Simulation summary

## Hf₄Nb₄NiPd₃ intermetallic [I4mm]
HSE06 hybrid DFT results
remark: doubtful: it includes the strain energy of another functional's geometry
formation energy referenced to the P4/nmm phases of HfNbPd and HfNbNi: 8.424 meV atom⁻¹